1. adsorbate-free wurtzite ZnO(10-10), ligand transfer O* + Hacnac → O-H* + acnac* (acnac = 4-iminopent-2-en-2-olate), which hands acnac to a top Zn atom (originally bonded to 3 O), 1.34 nm² cell: r2SCAN+rVV10 transition-state Bader charge of the reacting Zn atom 1.33 e, transition-state Bader charge of the reacting H atom 0.59 e, transition-state Bader charge of the reacting N atom -1.26 e
2. unpassivated surface of amorphous InGaZnO4, etch step *ZnCl + HCl(g) → *ZnCl-Cl + H (on 1 O) (HCl splitting its H-Cl bond; once the site has reacted with 1 HCl), at a site with one Zn that starts bonded to O at 1.96, O at 1.97, O at 2.05 and Cl at 2.30 Å, 1.16 nm² cell: r2SCAN+rVV10 (remark: one patch of a glass that a learned potential made; the reference surface relaxed to a lower form; charges from the smooth valence density) transition-state Bader charge q of the reacting zinc atom 1.27 e, transition-state Bader charge q of the reacting oxygen atom -1.25 e, transition-state Bader charge q of the reacting chlorine atom -0.55 e, transition-state Bader charge q of the reacting hydrogen atom 0.47 e